First-principles data

formula; space group; system; lab value; functional; remark; result
CuAu-ordered GaAlAs2; -; -; -; MACE-MPA-0 (machine-learned potential); -; cell volume per atom 23.6 Å3/atom
Zr3N; R-3c, #167; biaxially strained by -2.25% in the (0001) plane, cell otherwise fixed; -; PBE+rVV10L; -; calculated band-gap energy 0.00 eV
Nb3CN2; R32; -; -; DFT-PBE; doubtful: it includes the strain energy of another functional's geometry; E_form -0.87 eV/atom
calcite-type gallium borate; -; -1.5% uniaxial deformation along [1-100]; -; PET-OMAD-S (machine-learned potential); -; "energy difference ΔE with respect to the unstrained lattice 2.010 meV/atom; σ (uniaxial, tension positive) -4.917 GPa"
Cd2TiSnO6; R3, #146; (0001) plane strained biaxially by -0.8%; -; DFT-PBEsol; -; cell volume per atom 12.3 Å3/atom
GeSi2O6; C2, #5; (001) plane strained biaxially by +0.5%; -; DFT (LDA); -; calculated lowest direct bandgap 4.875 eV
Cd3SeTe2; P6_3mc, #186; -; -; Stillinger-Weber (force field); without LO-TO splitting; highest Γ-point phonon frequency 237 cm^-1
Na2TeO3; Pma2; -0.75% uniaxial strain along [100]; -; DFT-PBEsol; -; "mh* (harmonic average over directions) 1.821 m_e; energy difference ΔE with respect to the unstrained lattice 0.236 meV/atom; σ (uniaxial, tension positive) -0.670 GPa"
GeTi2O6; C2, #5; -; -; SevenNet-0 (machine-learned potential); -; E_form -2.59 eV/atom
ZrTaC2; R-3m, #166; uniaxial [0001] strain of +2%, laterally clamped; -; DFT-PBEsol; -; "density of electronic states g(E) within roughly 0.2 eV on either side of the Fermi level 0.290 states/eV per atom; average band velocity magnitude at EF 7.168 10⁵ m/s; energy difference ΔE with respect to the unstrained lattice 7.326 meV/atom; σ (uniaxial, tension positive) 10.09 GPa"
In5Ga3N8; P-4, #81; -; -; PET-OMAD-S (machine-learned potential); without LO-TO splitting; highest Γ-point phonon frequency 632 cm^-1
ScSb3Te6; -; 2D sheet; -; DFT-PBE; -; E_form -0.39 eV/atom
ZnHgTe2; R3m, #160; (0001) plane strained biaxially by -2%; -; DFT (LDA); -; cell volume per atom 29.8 Å3/atom
simple cubic germanium; -; -; -; rVV10; -; elastic modulus C44 14.35 GPa
laurite (ruthenium disulphide); -; -; smallest direct gap = 1.85 eV; DFT-HSE06; -; calculated lowest direct bandgap 1.945 eV
CaSrTi2O6; P4/mmm; -; -; DFT (LDA); -; cell volume per atom 11.3 Å3/atom